Formula  Space group  Case  Theory  Remark  net magnetization [μ_B/atom]
Mn-Au-In compound MnAu3In  P2_1/m  -  DFT-HSE06  -  0.9
S5TeVW2  P3m1  -  DFT (LDA)  -  0.0
S2Se2TiV  P-3m1  on the lattice of HfVS2Se2  rVV10  -  0.2
Mn-Co compound MnCo7  P-6m2  -  DFT (LDA)  doubtful  0.7
yttrium manganese zirconium sulfide (Y2MnZrS6)  R3  -  DFT (LDA)  -  0.5
CrSn3  I4/mmm  -  HISS  -  1.1
cobalt vanadium silicide (Co2VSi2)  I4/mmm  on the lattice of Co2ZrSi2  DFT-HSE06  -  0.6
manganese sulfide (MnS2)  Fmm2  -  DFT (LDA)  -  0.4
FeSnPb  Ima2  spins ferromagnetic  DFT-HSE06  -  0.9
calcium vanadium iridium germanide (CaVIrGe2)  I-4m2  -  DFT-r2SCAN  -  0.3
Mn-Ni compound MnNi7  P-6m2  -  DFT-r2SCAN  -  1.1
magnesium vanadium oxide (MgVO3)  Cmcm  -  LAK  -  0.2